Simulation summary

Within r2SCAN+rVV10, one CO molecule in amorphous GeS₂ network (remark: not checked against measurements; a learned potential made the glass) is found to have a solution energy at the lowest site (from the free gas, negative if bound, median over 5 cells) of -0.28 eV and a solution energy at the lowest site with zero-point energy (from the free gas, negative if bound, median over 5 cells) of -0.26 eV. silicon (space group Fd-3m) substitutionally doped with beryllium to 7.7×10²⁰ atoms/cm³ (1.56 atomic percent) (regularly spaced neutral dopants, constrained to the pristine r2SCAN cell) was studied in r2SCAN meta-GGA (remark: not checked against measurements), where its change from spin-orbit coupling in the Fermi level's depth in the band (undoped host with as many holes in rigid bands) equals 0.015 eV. Within LAK on r2SCAN geometries, a Ga atom (bonded to 5 O; 3.02 Å from the defect) at an O vacancy with one H 4.1 Å away (charge -1; as H on metal; the missing O was bonded to 3 In and 1 Ga; the metals nearest to the vacant site are In at 1.6 Å, In at 1.7 Å, In at 2.5 Å, In at 3.3 Å and In at 3.4 Å) in amorphous oxide with a metal composition of In:Ga:Zn = 4:1:1 (remark: such values missed their lab check; a learned potential made the glass; it may ionize in a larger cell; metals trap two of the electrons, and in HSE06 such forms are almost never as stable as charge +1; the sign means little, as η is near 1) is found to have a quadrupole coupling C_Q of ⁷¹Ga of 5.9 MHz. an H-decorated O vacancy near the Al₂O₃ interface on the As-terminated GaAs(001) surface (1.8 Å from the upper As-terminated (001) face of GaAs, interface 1, into amorphous Al₂O₃) was studied in HISS (remark: one site in one model; its depth differs with its charge; not checked against measurements), where its binding energy (positive if bound) relative to a free H atom (charge 0 before and after) equals 1.49 eV. a Si vacancy near the interface of ZrO2/SiO2 on Si(001) (7.2 Å into the Si from interface 1, the upper (001) face of Si against SiO2, at a site bonded to 4 Si) was studied in HISS (remark: one site in one model; shallow levels aren't counted; a nearby site is lower; a lower state of another sort isn't counted; the defect moves or rebonds away from this site), where its stable charge with the Fermi level at the VBM of Si equals 1 e and its stable charge with the Fermi level at the CBM of Si equals -2 e. a lone Pb adatom on Cl/Si(111) with every first-layer Si atom bearing one Cl was studied in transition-state theory on HSE06//r2SCAN+rVV10 with r2SCAN+rVV10's prefactor (remark: the same calculation in r2SCAN+rVV10 missed its lab check on barriers; the program warned about an electronic state), where its rate per path of hopping in the easiest direction (25 °C) equals 350000 s⁻¹, its rate per path of hopping in the easiest direction (100 °C) equals 8.3e+06 s⁻¹, its rate per path of hopping in the easiest direction (250 °C) equals 3.1e+08 s⁻¹ and its rate per path of hopping in the easiest direction (400 °C) equals 2.3e+09 s⁻¹. An O atom (bonded to 3 In and 1 Ga; 3.99 Å from the defect) at interstitial H (charge +1; as a hydroxyl; nearest metals In at 2.3 Å, In at 2.5 Å, In at 2.8 Å, In at 2.8 Å and In at 2.8 Å) in amorphous InGaO_x (In/Ga = 2/1) was studied in r2SCAN meta-GGA (remark: not checked against measurements; a learned potential made the glass; without the cell's charged background, about 0.2 eV higher per unit of positive charge; with the core hole its sign may differ), where its initial-state O 1s binding-energy shift (relative to its element's mean in the defect-free film) equals 0.09 eV and its initial-state O 1s binding-energy shift (relative to the same atom without the defect) equals 0.06 eV. an extra B atom in amorphous TaN (mean over cells, without zero-point energy) was studied in RPBE on rescaled r2SCAN geometries (remark: not checked against measurements; for H in metallic glasses such barriers are mostly above the measured ones; a learned potential made the glass), where its activation energy of permeation (per atom, from α-rhombohedral B) equals 2.42 eV. Within r2SCAN on HSE06 geometries, Ge on Al's site next to Ti on Al's site in wurtzite AlN in P63mc (charge +1, spin 1/2, about Cs symmetry, nucleus: Ge with 4 N at 1.86 to 1.89 Å, part of the defect, 3.24 Å from the atom with the most spin) (remark: the isotropic part lacks core polarization) is found to have an isotropic ⁷³Ge hyperfine coupling a of -31.4 MHz and an axial ⁷³Ge hyperfine coupling b (A∥ = a + 2b) of -0.92 MHz. Within r2SCAN meta-GGA, Se on C's site in C in Fd-3m (net spin 1 μB at charge -1 and 0 μB at charge -2, in a metastable form at charge -1) (remark: such values missed their lab check) is found to have an emission width at 0 K (hole capture at charge -2) of 0.22 eV. Within LDA on PBEsol geometries, a random distribution of W on the Al sublattice of aluminum in Fm3̄m (concentration of 12.0 per 100 host sites) is found to have a density of states at the Fermi level of 0.43 states/(eV atom). SiMe3(NMe2) adsorbed on hydroxylated tetragonal SrTiO3(001), SrO-ended, with 3.3 OH that bridge two Sr and 3.3 lattice OH per nm² (coverage 0.83 per nm², intact) was studied in r2SCAN+rVV10 (remark: the real surface's reconstruction is left out; the surface is metastable, as it has a lower form; a bond of the surface opens), where its deformation energy of the surface equals 0.21 eV, its deformation energy of the adsorbate equals 0.17 eV, its interaction energy of the deformed adsorbate and surface equals -1.27 eV and its nonlocal dispersion term of the adsorption energy equals -0.54 eV.